First-principles data

HSE03 run on trigonal AlGa2N3 [No. 156], P3m1-type order, 17% pairs of dissimilar atoms (remark: doubtful: it includes the strain energy of another functional's geometry) finished: energy relative to the P3m1 order with 33% unlike pairs = -0.664 meV/atom
GGA-PBEsol run on tetragonal GaInTe2 [No. 140] finished: lattice constant a = 8.262 Å, lattice constant c = 6.679 Å, density = 6.406 g/cm³, mean distance to the nearest neighbour = 2.828 Å, shortest distance from Te to its first shell of neighbours = 2.657 Å, longest distance from Te to its first shell of neighbours = 2.657 Å
GGA-PBEsol run on ZnSnN2 [F-43m] (remark: doubtful: it includes the strain energy of another functional's geometry) finished: energy relative to the R3m order = 7.796 meV/atom
PET-MAD-S 1.6 (machine-learned potential) run on orthorhombic B3As2Sb [No. 44], Cm-type ordering finished: volume = 15 Å³ per atom
GGA-PBEsol run on MnSi2O5 [C2/c], spins ferromagnetic finished: energy of formation = -2.4 eV per atom
GGA-PBE run on monoclinic GaAlSe3 [No. 12] (remark: doubtful) finished: density of states within about 0.2 eV of the Fermi level = 0.123 states/eV per atom
PET-OMat-S (machine-learned potential) run on tetragonal PtRuHfSi2 [No. 119] finished: shear modulus (Hill average) = 83.73 GPa, Young's modulus (Hill average) = 220.1 GPa, elastic constant C11 = 291.0 GPa, elastic constant C12 = 174.6 GPa, elastic constant C13 = 123.2 GPa, elastic constant C33 = 352.8 GPa
MACE-MPA-0 (machine-learned potential) run on monoclinic Ti2Nb2CN [No. 6] finished: shear modulus (Hill average) = 89.89 GPa, Young's modulus (Hill average) = 236.8 GPa, Poisson's ratio (Hill average) = 0.317, longitudinal speed of sound in a polycrystal = 7.235 km/s, transverse speed of sound in a polycrystal = 3.742 km/s, elastic Debye temperature = 526.9 K
GGA-PBEsol run on rhombohedral Ta2AgLiO6 [No. 146], -1.5% equibiaxial strain in (0001) finished: energy relative to the unstrained cell = 4.080 meV/atom, mean in-plane stress, positive in tension = -3.572 GPa
GGA-PBEsol run on rhombohedral Co2Fe [No. 160], -3% equibiaxial strain in (10-10) finished: net moment = 1.7 μB per atom
GGA-PBE run on monoclinic AlIn4P5 [No. 8] (remark: doubtful: it includes the strain energy of another functional's geometry) finished: energy of formation = -0.3 eV per atom
GGA-PBEsol run on trigonal MnCr2Sb3 [No. 164], (0001)-plane biaxial strain: +1%, cell clamped out of plane finished: mean distance to the nearest neighbour = 2.700 Å, shortest distance from Sb to its first shell of neighbours = 2.690 Å, longest distance from Sb to its first shell of neighbours = 2.720 Å
GGA-PBE run on orthorhombic TaOS [No. 65] (remark: without LO-TO splitting) finished: top optical phonon = 592 cm⁻¹
PBE+D3(BJ) run on hexagonal NbSe2 (niobium diselenide) [No. 194], pressurized to 2 GPa finished: change in volume = -3.468 %
LDA run on zinc-blende SiGe [No. 216] finished: volume = 21 Å³ per atom
GGA-PBEsol run on tetragonal Cd2Zr [No. 139], (001)-plane biaxial strain: +3%, cell clamped out of plane finished: lowest optical phonon at the zone centre (negative if imaginary) = 87.28 cm⁻¹